Relaxed structures from a DFT study of the reaction CH3* → CH2* + H* (decomposition of an adsorbed fragment; the group's H moves to a surface P atom that is three or more bonds from its site, and its C atom bonds to a surface Ga atom that is two bonds from its site) at two bonded surface atoms (Ga-CH3 and P-H) on otherwise clean GaP(110)

They can include metastable forms, forms that only their symmetry keeps from distorting, and reference structures, such as a clean host or a free molecule. Many lattices were held, and may come from another functional. Learned potentials proposed many of the starting structures, and made any amorphous part.

A slab (1 C, 30 Ga, 16 H and 30 P atoms), relaxed in r2SCAN+rVV10 with the first 24 atoms held:
77
Lattice="11.5332 0 0 0 10.8736 0 0 0 25" pbc="T T F"
H 1.922 3.625 6
H 5.767 3.625 6
H 9.611 3.625 6
H 1.922 9.062 6
H 5.767 9.062 6
H 9.611 9.062 6
H 0 0.534 6.114
H 3.844 0.534 6.114
H 7.689 0.534 6.114
H 0 5.97 6.114
H 3.844 5.97 6.114
H 7.689 5.97 6.114
P 0 1.359 7.282
P 3.844 1.359 7.282
P 7.689 1.359 7.282
Ga 1.922 2.718 7.282
Ga 5.767 2.718 7.282
Ga 9.611 2.718 7.282
P 0 6.796 7.282
P 3.844 6.796 7.282
P 7.689 6.796 7.282
Ga 1.922 8.155 7.282
Ga 5.767 8.155 7.282
Ga 9.611 8.155 7.282
P 1.923 4.019 9.21
P 5.767 4.005 9.229
P 9.609 4.012 9.218
Ga 3.852 5.371 9.178
Ga 7.685 5.37 9.176
Ga 11.529 5.371 9.172
P 1.923 9.448 9.217
P 5.769 9.446 9.219
P 9.608 9.451 9.214
Ga 3.848 10.803 9.165
Ga 7.688 10.812 9.179
Ga 11.531 10.807 9.176
P 3.852 1.295 11.09
P 7.688 1.282 11.117
P 11.531 1.282 11.119
Ga 1.918 2.645 11.097
Ga 9.606 2.649 11.12
P 3.846 6.703 11.131
P 7.692 6.704 11.125
P 11.524 6.713 11.113
Ga 1.921 8.067 11.106
Ga 5.771 8.07 11.112
Ga 9.606 8.084 11.108
Ga 5.782 2.662 11.157
P 1.92 4.048 13.011
P 1.918 9.461 13.024
P 5.788 9.462 13.034
P 9.597 9.476 13.02
Ga 3.858 10.778 12.992
P 5.777 3.964 13.104
P 9.602 4.006 13.061
Ga 3.895 5.366 13.118
Ga 7.664 5.366 13.106
Ga 11.511 5.385 13.09
Ga 11.526 10.816 13.089
Ga 7.684 10.872 13.12
Ga 1.776 2.331 14.526
Ga 1.917 7.701 14.526
Ga 9.61 7.729 14.53
Ga 9.578 2.247 14.59
Ga 5.772 7.71 14.553
P 3.876 1.371 14.854
Ga 5.937 2.682 15.112
P 7.7 6.59 15.147
P 11.527 6.581 15.138
P 7.689 1.107 15.174
P 11.512 1.104 15.177
P 3.84 6.594 15.154
H 3.675 0.479 15.936
C 5.751 3.658 16.809
H 4.85 4.275 16.816
H 6.617 4.303 16.97
H 5.697 2.93 17.623

A slab (1 C, 30 Ga, 16 H and 30 P atoms), relaxed in r2SCAN+rVV10 with the first 24 atoms held:
77
Lattice="11.5332 0 0 0 10.8736 0 0 0 25" pbc="T T F"
H 1.922 3.625 6
H 5.767 3.625 6
H 9.611 3.625 6
H 1.922 9.062 6
H 5.767 9.062 6
H 9.611 9.062 6
H 0 0.534 6.114
H 3.844 0.534 6.114
H 7.689 0.534 6.114
H 0 5.97 6.114
H 3.844 5.97 6.114
H 7.689 5.97 6.114
P 0 1.359 7.282
P 3.844 1.359 7.282
P 7.689 1.359 7.282
Ga 1.922 2.718 7.282
Ga 5.767 2.718 7.282
Ga 9.611 2.718 7.282
P 0 6.796 7.282
P 3.844 6.796 7.282
P 7.689 6.796 7.282
Ga 1.922 8.155 7.282
Ga 5.767 8.155 7.282
Ga 9.611 8.155 7.282
P 1.924 4.016 9.213
P 5.767 4.005 9.23
P 9.61 4.011 9.217
Ga 3.852 5.371 9.179
Ga 7.685 5.37 9.179
Ga 11.531 5.37 9.175
P 1.923 9.448 9.217
P 5.769 9.447 9.219
P 9.608 9.451 9.215
Ga 3.847 10.805 9.168
Ga 7.687 10.813 9.179
Ga 11.532 10.808 9.181
P 3.851 1.295 11.094
P 7.688 1.28 11.118
P 11.529 1.281 11.125
Ga 1.917 2.645 11.105
Ga 9.604 2.65 11.121
P 3.847 6.704 11.132
P 7.693 6.706 11.126
P 11.527 6.713 11.114
Ga 1.922 8.07 11.108
Ga 5.771 8.073 11.114
Ga 9.608 8.085 11.112
Ga 5.782 2.662 11.158
P 1.921 4.046 13.02
P 1.915 9.462 13.028
P 5.787 9.46 13.038
P 9.597 9.475 13.029
Ga 3.856 10.777 12.995
P 5.776 3.962 13.108
P 9.602 4.008 13.061
Ga 3.896 5.367 13.119
Ga 7.662 5.365 13.107
Ga 11.513 5.386 13.093
Ga 11.526 10.821 13.102
Ga 7.684 10.872 13.122
Ga 1.784 2.337 14.55
Ga 1.912 7.704 14.532
Ga 9.603 7.725 14.54
Ga 9.58 2.254 14.595
Ga 5.768 7.709 14.559
P 3.88 1.368 14.858
Ga 5.936 2.684 15.124
P 11.524 6.58 15.143
P 7.69 1.111 15.175
P 11.512 1.113 15.189
P 3.835 6.594 15.156
P 7.694 6.584 15.153
H 3.681 0.475 15.94
C 5.7 3.671 16.808
H 4.794 4.279 16.773
H 6.552 4.33 16.989
H 5.624 2.956 17.631

A slab (1 C, 30 Ga, 16 H and 30 P atoms), relaxed in r2SCAN+rVV10 with the first 24 atoms held:
77
Lattice="11.5332 0 0 0 10.8736 0 0 0 25" pbc="T T F"
H 1.922 3.625 6
H 5.767 3.625 6
H 9.611 3.625 6
H 1.922 9.062 6
H 5.767 9.062 6
H 9.611 9.062 6
H 0 0.534 6.114
H 3.844 0.534 6.114
H 7.689 0.534 6.114
H 0 5.97 6.114
H 3.844 5.97 6.114
H 7.689 5.97 6.114
P 0 1.359 7.282
P 3.844 1.359 7.282
P 7.689 1.359 7.282
Ga 1.922 2.718 7.282
Ga 5.767 2.718 7.282
Ga 9.611 2.718 7.282
P 0 6.796 7.282
P 3.844 6.796 7.282
P 7.689 6.796 7.282
Ga 1.922 8.155 7.282
Ga 5.767 8.155 7.282
Ga 9.611 8.155 7.282
Ga 3.845 10.803 9.142
P 1.92 4.002 9.237
P 5.77 4.002 9.238
P 9.612 3.995 9.224
Ga 3.846 5.353 9.151
Ga 7.702 5.357 9.173
Ga 11.523 5.358 9.174
P 9.61 9.449 9.237
P 1.907 9.462 9.197
P 5.783 9.462 9.198
Ga 7.7 10.831 9.199
Ga 11.522 10.829 9.198
P 3.846 6.768 11.044
Ga 1.852 8.037 11.038
Ga 5.841 8.035 11.037
P 3.844 1.271 11.059
P 7.734 6.678 11.135
P 11.492 6.679 11.136
P 7.696 1.299 11.155
P 11.524 1.297 11.153
Ga 1.915 2.646 11.168
Ga 5.772 2.647 11.171
Ga 9.611 2.671 11.162
Ga 9.613 8.137 11.185
Ga 3.847 10.562 12.791
Ga 3.845 5.341 12.897
P 1.818 9.443 12.919
P 5.874 9.44 12.919
P 1.965 3.984 13.106
P 5.724 3.984 13.109
P 9.611 4.005 13.124
Ga 0.027 5.333 13.12
Ga 7.662 5.332 13.117
P 9.612 9.575 13.129
Ga 0.026 0.12 13.236
Ga 7.664 0.118 13.237
Ga 1.718 7.815 14.504
Ga 5.969 7.812 14.503
P 3.846 0.967 14.623
Ga 9.61 7.767 14.576
Ga 9.611 2.295 14.764
P 3.844 6.872 14.793
Ga 2.255 2.652 15.087
Ga 5.429 2.655 15.095
P 7.722 6.561 15.198
P 11.498 6.563 15.2
P 0.148 1.327 15.273
P 7.541 1.328 15.275
H 3.846 0.142 15.774
H 3.847 6.015 15.911
C 3.837 3.308 16.281
H 3.832 4.314 16.708
H 3.836 2.612 17.134

A slab (1 C, 30 Ga, 16 H and 30 P atoms), relaxed in r2SCAN+rVV10 with the first 24 atoms held:
77
Lattice="11.5332 0 0 0 10.8736 0 0 0 25" pbc="T T F"
H 1.922 3.625 6
H 5.767 3.625 6
H 9.611 3.625 6
H 1.922 9.062 6
H 5.767 9.062 6
H 9.611 9.062 6
H 0 0.534 6.114
H 3.844 0.534 6.114
H 7.689 0.534 6.114
H 0 5.97 6.114
H 3.844 5.97 6.114
H 7.689 5.97 6.114
P 0 1.359 7.282
P 3.844 1.359 7.282
P 7.689 1.359 7.282
Ga 1.922 2.718 7.282
Ga 5.767 2.718 7.282
Ga 9.611 2.718 7.282
P 0 6.796 7.282
P 3.844 6.796 7.282
P 7.689 6.796 7.282
Ga 1.922 8.155 7.282
Ga 5.767 8.155 7.282
Ga 9.611 8.155 7.282
P 1.919 4.01 9.221
P 5.768 4.019 9.209
P 9.612 4.005 9.226
Ga 3.84 5.367 9.171
Ga 7.697 5.373 9.178
Ga 11.528 5.372 9.179
P 1.916 9.446 9.215
P 5.773 9.447 9.219
P 9.61 9.452 9.218
Ga 3.843 10.798 9.16
Ga 7.691 10.813 9.185
Ga 11.53 10.812 9.177
P 0.001 1.275 11.12
P 3.833 1.287 11.083
P 7.683 1.289 11.134
Ga 5.764 2.636 11.089
Ga 9.616 2.647 11.138
Ga 1.905 2.656 11.134
P 3.848 6.718 11.106
P 7.711 6.704 11.133
P 11.511 6.71 11.129
Ga 1.908 8.057 11.097
Ga 5.784 8.067 11.11
Ga 9.606 8.115 11.136
P 5.769 4.049 12.973
P 1.905 9.42 13.025
P 5.777 9.456 13.034
Ga 3.83 10.736 12.957
P 1.924 3.991 13.052
P 9.63 3.973 13.106
Ga 0.015 5.367 13.107
Ga 3.806 5.39 13.077
Ga 7.716 5.372 13.122
P 9.593 9.528 13.055
Ga 0.035 10.853 13.12
Ga 7.64 0.029 13.163
Ga 5.76 7.691 14.534
Ga 9.611 7.749 14.534
Ga 9.827 2.173 14.595
Ga 1.912 7.682 14.566
P 3.804 1.33 14.791
Ga 5.662 2.667 14.779
Ga 1.842 2.705 15.031
P 0.181 1.09 15.184
P 3.848 6.556 15.152
P 7.696 6.591 15.152
P 11.509 6.579 15.156
P 8.029 0.936 15.351
H 3.957 0.538 15.955
C 7.003 2.322 16.11
H 7.62 3.191 16.343
H 2.033 3.59 16.292
H 6.558 1.931 17.027

A slab (1 C, 30 Ga, 16 H and 30 P atoms), relaxed in r2SCAN+rVV10 with the first 24 atoms held:
77
Lattice="11.5332 0 0 0 10.8736 0 0 0 25" pbc="T T F"
H 1.922 3.625 6
H 5.767 3.625 6
H 9.611 3.625 6
H 1.922 9.062 6
H 5.767 9.062 6
H 9.611 9.062 6
H 0 0.534 6.114
H 3.844 0.534 6.114
H 7.689 0.534 6.114
H 0 5.97 6.114
H 3.844 5.97 6.114
H 7.689 5.97 6.114
P 0 1.359 7.282
P 3.844 1.359 7.282
P 7.689 1.359 7.282
Ga 1.922 2.718 7.282
Ga 5.767 2.718 7.282
Ga 9.611 2.718 7.282
P 0 6.796 7.282
P 3.844 6.796 7.282
P 7.689 6.796 7.282
Ga 1.922 8.155 7.282
Ga 5.767 8.155 7.282
Ga 9.611 8.155 7.282
Ga 3.838 5.358 9.146
P 1.915 3.999 9.232
P 5.766 4.003 9.203
P 9.617 3.995 9.237
Ga 7.693 5.365 9.175
Ga 11.528 5.378 9.188
P 1.909 9.456 9.221
P 5.771 9.463 9.212
P 9.617 9.455 9.213
Ga 3.837 10.801 9.172
Ga 7.701 10.807 9.181
Ga 11.53 10.817 9.177
P 3.821 6.789 11.03
P 3.841 1.244 11.124
P 7.711 1.243 11.144
Ga 1.906 2.611 11.132
Ga 5.793 2.574 11.056
Ga 9.637 2.612 11.143
P 7.696 6.754 11.096
P 11.501 6.75 11.135
Ga 1.886 8.114 11.139
Ga 5.777 8.116 11.118
P 0.018 1.217 11.156
Ga 9.586 8.151 11.15
P 5.784 4.044 12.827
Ga 3.835 5.286 12.793
P 1.907 3.961 13.029
P 9.62 4.008 13.046
Ga 7.711 5.372 13.014
Ga 0.025 5.351 13.059
P 5.78 9.469 13.103
P 9.558 9.528 13.111
Ga 3.833 10.807 13.113
P 1.961 9.357 13.176
Ga 0.004 10.814 13.205
Ga 7.61 0.122 13.273
Ga 6.007 7.662 14.52
Ga 9.72 7.724 14.549
Ga 9.489 2.308 14.662
Ga 1.996 7.498 14.662
P 3.752 1.507 14.872
Ga 5.544 3.123 14.929
P 4.138 6.313 14.922
Ga 1.667 2.669 15.037
P 7.846 6.49 15.143
P 11.422 1.154 15.183
P 7.415 1.504 15.249
P 0.026 6.459 15.195
C 4.679 4.823 15.946
H 3.917 0.715 16.035
H 1.748 3.644 16.254
H 3.789 4.433 16.45
H 5.36 5.21 16.71
